Calculated properties

ZrTiGe₂Si₂(100) surface in C2, 6.6 Å thick film by DFT (PBEsol) -> surface energy σ 1.73 J m-2
Cs₂AuCuO₂(010) surface in C2/m, 8.7 Å thick film by PBEsol+U (remark: doubtful: it includes the strain energy of another functional's geometry) -> surface energy σ 0.31 J m-2
SrHfRu2Ge2 in Pmn21, (100) surface, 4.4 Å film by PET-OMat-S (machine-learned potential) -> surface energy σ 0.90 J m-2
AlPO₄(001) surface in P2₁, 13.5 Å thick film by WC (remark: doubtful: it includes the strain energy of another functional's geometry) -> surface energy σ 0.85 J m-2
Cu2O in Pn-3m, (111) surface, 5.0 Å film by CHGNet 0.3.0 (machine-learned potential) -> surface energy σ 0.51 J m-2
Pd₃B(001) surface in Pnma, 9.7 Å thick film by DFT (PBE) (remark: doubtful: it includes the strain energy of another functional's geometry) -> surface energy σ 1.44 J m-2
CoAl₃(112̄0) surface in R3̄m, 7.0 Å thick film by DFT (PBEsol) -> surface energy σ 1.60 J m-2
YSc2N3 in Immm, (010) surface, 9.4 Å film by SevenNet-0 (machine-learned potential) -> surface energy σ 1.11 J m-2
Mo(110) surface, 6.6 Å thick film by MACE-MPA-0 (machine-learned potential) -> surface energy σ 2.83 J m-2 [observed: Mo (Im-3m): mean surface energy = 1.96 J/m² (solid at melting point)]
LaCuSbO(100) surface in P4/nmm, 8.2 Å thick film by SevenNet-0 (machine-learned potential) -> surface energy σ 0.43 J m-2
W₂Mo(001) surface in Fmmm, 6.7 Å thick film by DFT (PBEsol) -> surface energy σ 3.62 J m-2
CoNiAl2 in P21, (100) surface, 13.7 Å film by DFT (LDA) (remark: doubtful: it includes the strain energy of another functional's geometry) -> surface energy σ 2.11 J m-2
Ta₂NbCN₂(010) surface in Amm2, 4.6 Å thick film by DFT (LDA) -> surface energy σ 3.85 J m-2
Cu2GeTe3 in Imm2, (100) surface, 8.5 Å film by DFT (PBEsol) -> surface energy σ 0.38 J m-2
MgFeB4 in P6/mmm, (11-20) surface, 9.0 Å film by SevenNet-l3i5 (machine-learned potential) -> surface energy σ 1.49 J m-2
Tl3AsSe2S in Cm, (010) surface, 4.8 Å film by WC (remark: doubtful: it includes the strain energy of another functional's geometry) -> surface energy σ 0.29 J m-2
TaNbCN(100) surface in Imm2, 7.5 Å thick film by DFT (PBE) -> surface energy σ 2.70 J m-2
Mn₃Ga(0001) surface in P6₃/mmc, 4.0 Å thick film by PET-OMat-S (machine-learned potential) -> surface energy σ 1.63 J m-2
Cu2GaAlO4 in Pnnm, (001) surface, 5.8 Å film by LAK (remark: doubtful: it includes the strain energy of another functional's geometry) -> surface energy σ 1.17 J m-2
MoGeSi(110) surface in I4mm, 6.9 Å thick film by DFT (PBE) (remark: doubtful: it includes the strain energy of another functional's geometry) -> surface energy σ 1.88 J m-2
rh-In₂O₃(0001) surface, 4.9 Å thick film by revPBE (remark: doubtful: it includes the strain energy of another functional's geometry) -> surface energy σ 0.98 J m-2
Ta₂WMo₂(010) surface in Fmmm, 6.9 Å thick film by EAM (force field) -> surface energy σ 2.19 J m-2
ordered GaP₀.₅Sb₀.₅(112̄0) surface in P3m1, 6.1 Å thick film by MACE-MPA-0 (machine-learned potential) -> surface energy σ 0.39 J m-2
LiLaTiO4 in P4/nmm, (100) surface, 5.6 Å film by PET-OMAD-S (machine-learned potential) -> surface energy σ 0.78 J m-2